First-principles data

Crystal; System; Theory; Remark; Arrhenius parameter Ea for the rate constant from the adsorbed state at 250 °C [eV]; Decadic logarithm of the rate coefficient in s⁻¹ for reaction out of the adsorbed state at 250 °C; log10 of the reaction probability at 250 °C
amorphous SiO2 film surface with an areal OH density of 4.1/nm²; "reaction [C4H9O3P]H* + Mo(NtBu)2(NMe2)2 → [C4H9O3P]Mo(NtBu)2(NMe2)* + HNMe2 (Mo(NtBu)2(NMe2)2 = bis(tert-butylimido)bis(dimethylamido)molybdenum) at a full inhibitor layer of butylphosphonic acid (bound by BuPO3H2 + OH* → PC4H10O3* + H2O; 3.4 per nm²), less one molecule per cell,, 1.45 nm² surface unit cell, gas-phase pressure of 10 Pa"; transition-state theory on optB88-vdW//r2SCAN+rVV10; "not checked against measurements; a lower path may exist; from a constrained structure, not a true saddle; one patch of a glass that a learned potential made; the slab has a lower form; the top may be a constrained point on the way into the layer; with estimated vibrations"; 0.46; 3.4; -2.2